Computed values

r2SCAN meta-GGA gives orthorhombic AlCoPtTi (space group Pmma) (remark: doubtful: the average over energy may be far from the value at the Fermi level itself, and can even change the other way) a density of states within about 0.4 eV of the Fermi level of 0.697 states/eV per atom.
GGA-PBEsol predicts that A15 V3Ga (space group Pm-3n) has a density of states within about 0.4 eV of the Fermi level of 1.482 states/eV per atom.